Calculated properties

Compound & Symmetry & Case & Functional & Remark & Result \\
\hline
monoclinic hafnia & - & vacancy–tungsten complex (V$_{\mathrm{Hf}}$–W$_{\mathrm{Hf}}$), charge -1, spin 1/2, about C1 symmetry, nucleus: Hf with 7 O at 2.05 to 2.26 Å, 3.63 Å from the atom with the most spin & PBEsol on HSE06 geometries & this charge is never the stable one; the isotropic part lacks core polarization & ¹⁷⁷Hf isotropic hyperfine parameter a$_{iso}$ -2.26 MHz; ¹⁷⁷Hf anisotropic hyperfine parameter b (A∥ = a + 2b) 0.05 MHz \\
hexagonal La2O3 & P-3m1 & Al on La's site next to a vacancy of La, charge -3, C1 but nearly Cs symmetry, local vibrational mode: the 2nd highest of 4 & HSE06 at r²SCAN's lattice & its lab check passed, but had no case like this & harmonic frequency ω 667 cm-1 \\
low-cristobalite SiO$_2$(101) (single-silanol coverage: 4.9 nm⁻²) & - & band of the Si-O stretch of O bonded to In and Si (one mode per cell) at the reacting site after the step In-O-H* + HfCl4 → In-O-HfCl3* + HCl (earlier: InMe3 binds at O-H and loses Me as CH4, then H2O replaces the grafted group's Me with OH, releasing CH4 (twice)), cell area 1.6 nm² & r²SCAN+rVV10 & such values missed their lab check in r2SCAN+rVV10; the product may have lower forms & harmonic frequency ω 1062 cm-1; harmonic frequency of the deuterated isotopologue (D replacing H) 1062 cm-1 \\
dimerized Si(100)-(2×1) with one terminal Si-Cl bond per dimer atom & - & etch step Cl2(g) → Cl (held as an anion, near the surface but with no covalent bond to it) + Cl (on the site's own Si and its neighbour Si), with the surface's Si-Si parted (the first reaction of Cl2 near the Si-Ge back bond of (*Ge)(*Si)(*SiCl)SiCl; Ge in place of one of the site's Si neighbours), 1.18 nm² surface cell & r²SCAN+rVV10 & - & TS bond distance of the Cl–Cl bond cleaved in the reaction 2.12 Å \\
bare monoclinic ZrO2(-111) & - & N atom (bonded to 2 C and Ti; one of 2 alike) of intact adsorbed Ti(NMe2)4, coverage 0.75 per nm² & PBEsol ΔSCF on r²SCAN+rVV10 geometries & its lab check passed, but had no case like this & N 1s binding energy (referenced to the vacuum level of the adsorbate-free surface, calibrated to one measured line) 402.67 eV \\
Ir in place of one Rh atom in the top plane of the Rh(110) surface & - & - & rev-vdW-DF2 & this method missed its lab check on pure metals & substitutional formation energy E$_{form}$ (Ir supplied by solid iridium, Rh removed to solid rhodium) 0.27 eV; ΔE$_{seg}$ (this site minus the equivalent site at 5.2 Å depth) 0.33 eV \\
β-Si$_3$N$_4$(0001) slab terminated by 6.0 NH$_2$ and 6.0 NH per square nanometer of surface & - & C atom (in a molecule with no bond to the surface; bonded to O and 3 C; C-O 1.43 Å, C-C 1.52 to 1.53 Å; one of 3 alike) of intact adsorbed Hf(OtBu)4, adsorption density 0.67 nm⁻² & HSE06 ΔSCF on r²SCAN+rVV10 geometries & not checked against measurements & core-level C 1s binding-energy shift (relative to C bonded to O and 3 C in gaseous Hf(OtBu)4) -0.68 eV \\
cubic yttria & #206 & yttrium-site aluminum, Y site, CN = 6 (O), d$_{avg}$ = 2.28 Å, M = 2 μB (q = +2), 1 μB (q = +1) & hybrid DFT (HSE06) & the host also self-traps holes; such energies were too low in their lab check & optical ionization energy (vertical) for hole detrapping from charge +2 1.80 eV \\
Ru & P63/mmc & ordered alloy with Zr on 1 of 16 Ru sites, neutral Ru15Zr cell of symmetry P-6m2 & DFT (r2SCAN) & - & average lattice parameter a referred to the host unit cell 2.726 Å; average lattice constant ⟨c⟩ in terms of the host cell 4.325 Å \\
amorphous Ga-Zn oxide (Ga:Zn = 1:1) & - & Zn atom (bonded to 5 O; to 6 O without the defect; 3.69 Å from the defect) at an O vacancy holding two H (charge +2; as one H on metal and a hydroxyl; the missing O was bonded to 2 Ga and 1 Zn; nearest metals Ga at 1.7 Å, Ga at 1.9 Å, Zn at 2.3 Å, Zn at 2.7 Å and Ga at 3.4 Å) & DFT (r2SCAN) & such values missed their lab check; a learned potential made the glass & ⁶⁷Zn quadrupole coupling constant (C_Q) 17.3 MHz; asymmetry η$_Q$ of the quadrupole coupling tensor 0.12 \\
a free-standing (001) film of 6 cation layers cut from polar orthorhombic (Pca21) ZrO2 & - & polar axis c, 1×2 cell, with 2 × (OH⁻ added on the positive face and H⁺ added on the negative face), doped with 1 Sn for Zr per 53 Å² cell, dopants in the outermost cation layer at the polarization's positive face & r²SCAN+rVV10 & not checked against measurements & average bond-vector distortion on doping, cation layer 1 counted from the P⁺ face 0.07 Å; average bond-vector distortion on doping, cation layer 2 counted from the P⁺ face 0.05 Å; average bond-vector distortion on doping, cation layer 3 counted from the P⁺ face 0.02 Å; average bond-vector distortion on doping, cation layer 4 counted from the P⁺ face 0.01 Å; average bond-vector distortion on doping, cation layer 5 counted from the P⁺ face 0.00 Å; average bond-vector distortion on doping, cation layer 6 counted from the P⁺ face 0.00 Å \\
t-Hf$_{0.5}$Zr$_{0.5}$O$_2$ (112) slab in vacuum (P42/nmc, 7 cation layers) & - & indices in the a, b, c = 3.6, 3.6, 5.2 Å setting, Hf/Zr alternating plane by plane, adsorbate-free & r²SCAN on r²SCAN+rVV10 geometries & not checked against measurements; it may have no barrier to the lower form; only metastable & surface energy per unit area (mean of both faces) 1.6 J m⁻²; magnitude of the vacuum-level step across the film 0.13 eV \\
Nb–N bond breaking by HF(aq) aided by H3O⁺(aq) at an oxidized niobium nitride surface (cluster model: NbO(OH)2-NHNbO(OH)2) & - & 3 additional explicit water molecules, 1 M preassociated etchant, incoming ligand binds to the metal first & B3LYP-D4/C-PCM & this method missed its lab check; the metal has fewer neighbors than in many solids, so may react far more easily than its film; the metal may hold too few waters; ωB97M-V's barriers on metals are below measured ones; forms with a further bridge, which can be much lower, were left out & rise in G at 25 °C evaluated between the same two points as the ωB97M-V barrier 22.2 kJ/mol \\
4H-SiC(000-1), with one H on each top C atom & - & etch step (*Si)3CH + H2O(g) → (*Si)2CH2 + *Si(OH) (H2O breaking the C-Si back bond), 0.98 nm² cell & r²SCAN+rVV10 & on the hexagonally stacked one of this polytype's two terraces & zero-point energy correction to the adsorption energy prior to reaction 0.03 eV \\
amorphous form of Ga$_2$O$_3$ & - & O atom (bonded to 3 Ga; 2.90 Å from the defect) at interstitial H (charge -1; as a hydroxyl; nearest metals Ga at 2.5 Å, Ga at 2.5 Å, Ga at 2.7 Å, Ga at 3.2 Å and Ga at 3.2 Å) & DFT (r2SCAN) & such values missed their lab check; a learned potential made the glass; metals trap two of the electrons & C_Q (e²qQ/h) of ¹⁷O 5.82 MHz; asymmetry η$_Q$ of the quadrupole coupling tensor 0.22 \\
Cu & Fm-3m & V-O pair (V on Cu's site and interstitial O), 108-site supercell, 1.80 Å apart, sharing 4 host neighbours, O beside 5 Cu & RPBE on rescaled r²SCAN geometries & not checked against measurements & E$_b$ (positive if bound) 1.065 eV \\
tetragonal titania & #136 & (001) face, rutile structure, 17.7 Å slab, (1×1) surface unit cell, relaxed, cleaved across a 1.48 Å interplanar spacing, both faces terminated by Ti and O & DFT (r2SCAN) & may depend on the slab's thickness; may be a surface state & ionisation potential (vacuum level minus highest occupied level) 5.79 eV \\
isolated Mg adatom on H-terminated Ge(100)-(2×1) (one H per dimer atom) & - & - & r²SCAN+rVV10 & - & nearest-neighbour distance to H at the saddle point for the most facile hop 2.56 Å; height above the topmost atom of the clean surface at the saddle point of the lowest-barrier hop 1.33 Å; Bader charge at the saddle point of the lowest-barrier hop 0.24 e; Hirshfeld spin moment (absolute value) of the diffusing adatom at the top of the lowest hopping barrier 0.00 μ_B \\
surface step CHC(O)CCHO* + O* → CC(O)CCHO* + OH* on the (100) face of iridium & - & - & optB88-vdW//rev-vdW-DF2 & not checked against measurements & ΔE of reaction with adsorbates at infinite separation 0.32 eV \\
zinc-blende ZnS & #216 & zinc-site nickel, minimum-energy configuration at every charge state & hybrid DFT (HSE06) & not checked against measurements & defect relaxation volume for q = 0 -1.8 Å^3; slope of the defect formation energy versus biaxial strain in the (001) plane (tensile positive) for charge state 0 7 meV/%; strain sensitivity of the defect formation energy under [110] uniaxial tensile stress, signed minimum over orientations (q = 0) -5 meV/%; strain sensitivity of the defect formation energy under [110] uniaxial tensile stress, signed maximum over orientations (q = 0) 12 meV/% \\
gallium zinc oxide (amorphous, 2 Ga per 1 Zn) & - & O atom (bonded to 2 Ga and 1 Zn at 1.82 to 1.95 Å), quenched sample no. 4, free of defects & HSE06 on r²SCAN geometries & such values missed their lab check; a learned potential made the glass & C_Q (e²qQ/h) of ¹⁷O 5.83 MHz \\
bare AlN(10-10) & - & F atom (in F4Mo; bonded to Mo, and to Al of the surface; F-Mo 2.17 Å, F-surface Al 1.79 Å; one of 2 alike) of reacted MoF6 (split into F4Mo (on Al and N) and 2 × F (on Al)), coverage 1.08 per nm² & r²SCAN ΔSCF on r²SCAN+rVV10 geometries & not checked against measurements; other products may be lower; less sure, as electrons probably drifted into a level that the hole pulls down & F 1s core-electron binding energy shift (ΔCEBE) relative to F bound to Mo in an isolated MoF$_6$ molecule -2.47 eV; final-state term of ΔBE(F 1s) vs. gas-phase MoF$_6$ (reference F bonded to Mo) -1.04 eV \\
Hf(NEtMe)4 adsorbed on bare GaAs(110) & - & coverage 0.55 per nm², intact & r²SCAN+rVV10 & - & Bader net charge on the adsorbed molecule or its fragments 0.06 e; change in vacuum level on adsorption -0.74 eV \\
rhombohedral perovskite LAO & - & oxygen-site boron & G0W0 from r²SCAN + r²SCAN relaxation energies & r2SCAN misplaces the host's 4f levels; the host's gap may be too narrow; not converged with the cell's size; not checked against measurements & transition level ε(3+/2+) measured from the VBM 3.76 eV; transition level ε(2-/3-) measured from the VBM 5.12 eV \\